## InPt2Sc2 (Immm, no. 71)
DFT (r2SCAN) results
electrons per atom (filled shells, In 5p): 2.6
band centre from the Fermi level (filled shells, In 5p): -3.13 eV

## AlLa2O6Sc (P21/c, no. 14)
DFT (r2SCAN) results
elastic constant (C44): 102 GPa
elastic constant (C55): 106 GPa
elastic constant (C66): 93.0 GPa
elastic constant (C15): -0.6 GPa
elastic constant (C25): 9.7 GPa
elastic constant (C35): -11.4 GPa

## AmCs2O12Te3 (R-3m, no. 166)
DFT (r2SCAN) results
sizes of spin moments (with spin-orbit coupling, Am): 4.39 μB

## FFr3H2 (Immm, no. 71)
r²SCAN+rVV10 results
hole mass (along b): 0.60 m_e
hole mass (along a): 1.4 m_e
hole mass (along c): 5.5 m_e

## AgLaZn2 (Fm-3m, no. 225)
DFT (r2SCAN) results
states at the Fermi level: 0.37 per eV per atom

## AgIn2Ti (P4/mmm, no. 123)
DFT (r2SCAN) results
bulk modulus: 91 GPa

## Ca2CrO6Ti (P21/c, no. 14)
hybrid DFT (HSE06) results
calculated least direct gap: 2.37 eV

## NpRb2S6Tl3 (C2/m, no. 12)
r²SCAN shifted to the HSE06 gap + spin-orbit coupling results
refractive index at 589 nm (at 5° from a): 2.83
refractive index at 589 nm (along b): 2.84
refractive index at 589 nm (nearly perpendicular to the ab plane): 3.23